First-principles data

compound, symmetry, theory, remark, result
UAg₂Ba₂S₅, C2/m, DFT-HSE06, -, calculated least direct gap 2.23 eV
YbCa₂SrSb₂O, I4mm, DFT-HSE06, -, calculated least direct gap 1.26 eV; calculated band gap with spin-orbit coupling 0.84 eV; calculated least direct gap with spin-orbit coupling 0.88 eV
C10H6O4, Fdd2, DFT-HSE06, -, calculated least direct gap 3.26 eV; calculated band gap with spin-orbit coupling 2.89 eV
V₂NaK₃O₇, C2/m, DFT-HSE06, -, calculated least direct gap 5.15 eV; calculated band gap with spin-orbit coupling 5.05 eV
C₁₆H₁₉NO, P1̄, DFT-HSE06, -, calculated least direct gap 3.63 eV; calculated band gap with spin-orbit coupling 3.57 eV
InSBr, P3m1, DFT-HSE06, -, calculated least direct gap 3.31 eV; calculated band gap with spin-orbit coupling 3.22 eV
W₂FeLi₂O₈, P1̄, DFT-HSE06, -, calculated least direct gap 2.72 eV; calculated band gap with spin-orbit coupling 2.63 eV
TmNaS₂, R3̄m, GW (G₀W₀@r2SCAN), 4f levels left out, calculated least direct gap 5.07 eV; quasiparticle weight at valence top 0.78; quasiparticle weight at conduction bottom 0.81